* rhombohedral ZnInGaO4 (R3m), Mg in an interstitial position, chemical potentials referenced to the elemental phases: r²SCAN with HSE06 band edges (remark: a lower state may be missing; not checked against measurements) formation energy ΔEf with the Fermi level at the center of the bandgap -2.98 eV, q minimizing the formation energy E_f(q) at EF = Eg/2 above the VBM 2 e